Simulation summary

1. P3121 Te(10-10) on Fm-3m Tl2PtCl6(111): r2SCAN+rVV10 with HSE06 band edges band offset VBM(Te) − VBM(Tl2PtCl6) 2.31 eV, band offset CBM(Te) − CBM(Tl2PtCl6) 0.157 eV
2. HfS2(0001)/GeSb2Te4(0001) stack: r2SCAN+rVV10 with HSE06 band edges band offset VBM(HfS2) − VBM(GeSb2Te4) -1.88 eV, band offset CBM(HfS2) − CBM(GeSb2Te4) -0.258 eV
3. Pnma Cr3C2(001) on P6/mmm SrAg5(10-10): r2SCAN+rVV10 ideal work of separation (W_sep) 2.41 J/m2, minimum distance across the interface d_min 2.43 Å, ΔΦ (Cr3C2 relative to SrAg5) 0.508 eV
4. Ga2AsP(112) [zincblende (110)]/TiO2(112) (I4_1/amd) stack, lattice match 2: r2SCAN+rVV10 with HSE06 band edges band offset VBM(Ga2AsP) − VBM(TiO2) 2.65 eV, band offset CBM(Ga2AsP) − CBM(TiO2) 0.820 eV
5. KI(100)/TlI(001) stack: r2SCAN+rVV10 with HSE06 band edges band offset VBM(KI) − VBM(TlI) -0.783 eV, band offset CBM(KI) − CBM(TlI) 1.68 eV
6. MoO3(100)/CuInS2(110) stack: r2SCAN+rVV10 with HSE06 band edges band offset VBM(MoO3) − VBM(CuInS2) -2.28 eV, band offset CBM(MoO3) − CBM(CuInS2) -0.269 eV
7. LaCuSb2 (P4/nmm): r2SCAN+rVV10 net spin moment 0.00 Bohr magnetons per atom
8. Cu(100)/Bi4Ge3O12(110) interface: r2SCAN+rVV10 with HSE06 band edges (remark: this method failed a lab check: a barrier's change between two metals on one substrate) n-type Schottky barrier height 1.77 eV, p-type Schottky barrier height 2.81 eV
9. TiN(100) deposited on BaZrO3(100), lattice match 2: r2SCAN+rVV10 (remark: this method failed a lab check: work of separation) ideal work of separation (W_sep) 0.912 J/m2
10. Zn3P2(100)/Si(100) stack, lattice match 2: r2SCAN+rVV10 with HSE06 band edges band offset VBM(Zn3P2) − VBM(Si) 0.231 eV, band offset CBM(Zn3P2) − CBM(Si) 0.286 eV
11. Pt(111) deposited on In2S3(001), lattice match 2: r2SCAN+rVV10 minimum distance across the interface d_min 2.31 Å, interface dipole 0.920 eV
12. Na on AlGaSb2(110): r2SCAN with HSE06 band edges (remark: this method failed a lab check: a barrier's change between two contacts on one III–V crystal; this method failed a lab check: a barrier's change between two nitrides or other such compounds on Si or Ge) n-type Schottky barrier height 0.175 eV, p-type Schottky barrier height 0.673 eV